HSE run on C4Si3Ti in No. 8, (010)-oriented surface, 6.3-Å-thick slab finished: calculated band gap E_g = 2.1 eV